At the r2SCAN level, (111) cleavage through a layer of substitutional Fe on Co sites in CoSi2 (Fm-3m, no. 225) (C1 fluorite type, Fe density 2.05 nm⁻² (1/4 planar primitive cells), cell kept neutral, split between atomic planes 1.53 Å apart, Si as the outermost layer on each side, Fe ending up on the relaxed post-cleavage surface) shows a Fe Bader charge of -0.66 e, a d_min(Fe-Si) of 2.294 Å, a height h_Fe above the highest host surface atom of -0.59 Å and a magnetic moment on the Fe atom of 1.60 Bohr magnetons.

According to r2SCAN, Fe_i diffusion in TaC (Fm-3m, no. 225) has an iron Bader net charge in the minimum-energy state of 0.17 e, a μ(Fe) in the lowest-energy state of 0 Bohr magnetons, a relaxation volume Ω_rel of the lowest-energy state of 15.5 Å^3, a nearest iron-carbon separation in the lowest-energy state of 1.93 Å and a nearest iron-tantalum separation in the lowest-energy state of 2.26 Å.

At the r2SCAN level, Fe_i in ZrC (Fm-3m, no. 225) shows a Fe Bader charge of 0.46 e, a magnetic moment on the Fe atom of 2.08 Bohr magnetons, an Ω_rel of 16.9 Å^3, a d_min(Fe-C) of 1.97 Å and a d_min(Fe-Zr) of 2.36 Å.

According to r2SCAN, Fe_W in WN (Pm-3m, no. 221) has a Fe Bader charge of 0.97 e, a magnetic moment on the Fe atom of 2.94 Bohr magnetons, an Ω_rel of -2.4 Å^3 and a d_min(Fe-N) of 2.05 Å.